Computed values

| formula | symmetry | system | theory | computed minimum vertical band gap [eV] | measured |
|---|---|---|---|---|---|
| rocksalt SrS | Fm-3m | uniaxially strained by +3.6% along [111], zero transverse strain | r2SCAN | 3.415 | unstrained SrS (NaCl structure, Fm-3m): smallest direct gap = 4.83 eV (2 K, at X) |